First-principles data

| crystal | space group | system | functional | remark | result | lab value |
|---|---|---|---|---|---|---|
| B$_{3}$P$_{2}$Sb | P-4m2, no. 115 | - | r2SCAN | - | lowest optical phonon at the zone centre (negative if imaginary) 106.0 cm⁻¹ | - |
| SrIrZn$_{2}$ | R3m, no. 160 | - | SG4 | - | lowest optical phonon at the zone centre (negative if imaginary) 66.83 cm⁻¹ | - |
| Cs$_{2}$TeCl$_{4}$Br$_{2}$ | I4/mmm, no. 139 | - | PET-OMat-S+D3(BJ) (machine-learned potential) | - | lowest optical phonon at the zone centre (negative if imaginary) 33.46 cm⁻¹ | - |
| Na4InI5 | Immm | - | PET-MAD-S 1.6 (machine-learned potential) | - | lowest optical phonon at the zone centre (negative if imaginary) 24.80 cm⁻¹ | - |
| Cd2MgSTe2 | Cm | - | r2SCAN | - | lowest optical phonon at the zone centre (negative if imaginary) 42.07 cm⁻¹; mean lattice thermal conductivity at 300 K 5.028 W/(m K); mean lattice thermal conductivity at 300 K with a single isotope of each element 5.146 W/(m K) | - |
| Na$_{2}$LiMoF$_{6}$ | Fm-3m, no. 225 | - | HSE06 | - | lowest optical phonon at the zone centre (negative if imaginary) -132.2 cm⁻¹ | - |
| PdPt$_{5}$Ag$_{2}$ | Immm, no. 71 | [001] axis strained uniaxially by +1.6% | EAM (force field) | - | lowest optical phonon at the zone centre (negative if imaginary) 64.63 cm⁻¹ | - |
| VSiC$_{2}$ | R3m, no. 160 | - | PET-MAD-S 1.6 (machine-learned potential) | - | lowest optical phonon at the zone centre (negative if imaginary) 206.3 cm⁻¹ | - |
| high-temperature hexagonal barium aluminate | - | shear strain of +3.6% between the [1-100] and [0001] directions | PBEsol | - | lowest optical phonon at the zone centre (negative if imaginary) 39.85 cm⁻¹; mean electronic relative permittivity 3.070; long-wavelength refractive index (mean over directions) 1.752 | unstrained BaAl2O4 (P63): refractive index = 1.683 (at 589 nm) |
| magnesium sulfide (MgS) | P3m1, no. 156 | - | r2SCAN | - | lowest optical phonon at the zone centre (negative if imaginary) 48.60 cm⁻¹; mean electronic relative permittivity 3.759; long-wavelength refractive index (mean over directions) 1.939; birefringence (extraordinary less ordinary index) 0.014 | MgS (Fm-3m): refractive index = 2.268 (at 589 nm, 298 K); MgS (rock salt, Fm-3m): electronic permittivity = 5.1 |
| roquesite (copper indium sulfide) | - | - | PET-MAD-S 1.6 (machine-learned potential) | - | lowest optical phonon at the zone centre (negative if imaginary) 62.98 cm⁻¹ | - |
| Heusler TiCu$_{2}$Al | - | [110] axis strained uniaxially by +1.5% | EAM (force field) | - | lowest optical phonon at the zone centre (negative if imaginary) 152.7 cm⁻¹ | - |
| Rh$_{3}$PtGa$_{2}$ | P2/m, no. 10 | - | MACE-MPA-0 (machine-learned potential) | - | lowest optical phonon at the zone centre (negative if imaginary) 45.20 cm⁻¹ | - |
| Co$_{2}$Fe | C2/c, no. 15 | [010] axis strained uniaxially by -1.2% | SevenNet-0 (machine-learned potential) | - | lowest optical phonon at the zone centre (negative if imaginary) 108.4 cm⁻¹ | - |
| SnCd$_{3}$STe$_{3}$ | Pm, no. 6 | lattice parameters set to SnGe$_{3}$STe$_{3}$ values | r2SCAN | - | lowest optical phonon at the zone centre (negative if imaginary) 34.86 cm⁻¹ | - |
| CoPb$_{2}$ | I4/mcm, no. 140 | lattice parameters set to CoSn$_{2}$ values | HSE06 | - | lowest optical phonon at the zone centre (negative if imaginary) 88.81 cm⁻¹ | - |
| orthorhombic silicon disulfide | - | - | HSE06+D3 | - | lowest optical phonon at the zone centre (negative if imaginary) 63.45 cm⁻¹ | - |
| ZrV3C4 | Pmm2 | - | PET-OMat-S (machine-learned potential) | doubtful: it relaxed to a cell whose proportions differ from the given one's by over 8% | lowest optical phonon at the zone centre (negative if imaginary) 144.1 cm⁻¹ | - |
| TiSi2-type RuAl$_{2}$ | - | ε$_{biax}$ = +1% in the (100) plane, all other strains zero | r2SCAN | - | lowest optical phonon at the zone centre (negative if imaginary) 129.4 cm⁻¹ | - |
| Mg$_{2}$AlNO$_{2}$ | Cmc2$_{1}$, no. 36 | - | PBEsol | - | lowest optical phonon at the zone centre (negative if imaginary) 175.8 cm⁻¹; mean electronic relative permittivity 3.598; long-wavelength refractive index (mean over directions) 1.897 | - |
| B2Al4P3As3 | P3m1 | - | r2SCAN+D4 | - | lowest optical phonon at the zone centre (negative if imaginary) 50.79 cm⁻¹ | - |
| MnCd$_{3}$O$_{4}$ | Pmmm, no. 47 | - | HSE06 | not the ground state | lowest optical phonon at the zone centre (negative if imaginary) 92.73 cm⁻¹ | - |
| Y$_{2}$Ir$_{2}$Cu | Immm, no. 71 | [010] axis strained uniaxially by -1.5% | HSE06 | - | lowest optical phonon at the zone centre (negative if imaginary) 87.07 cm⁻¹ | - |
| bismuth selenobromide (BiSeBr) | P6$_{3}$mc, no. 186 | +1.5% isotropic strain within the (0001) plane | rVV10 | - | lowest optical phonon at the zone centre (negative if imaginary) 21.20 cm⁻¹ | - |